First-principles data

formula & space group & case & functional & remark & result \\
\hline
tetragonal GaAl₂SbAs₂ & I4̄m2 & pressure: 6 GPa & GGA-PBE & doubtful & mean electronic relative permittivity 11.46; long-wavelength refractive index (mean over directions) 3.385 \\
tetragonal CdSiSb₂ & P4/mmm & - & GGA-PBE & - & bulk modulus 38 GPa \\
tetragonal WTiGe₂Si₂ & P4mm & - & LAK & - & density of states within about 0.2 eV of the Fermi level 0.307 states/eV per atom \\
hexagonal PdNiSi & P6̄2m & ε_biax = +2% in the (112̄0) plane, all other strains zero & rVV10 & - & density of states within about 0.2 eV of the Fermi level 0.262 states/eV per atom \\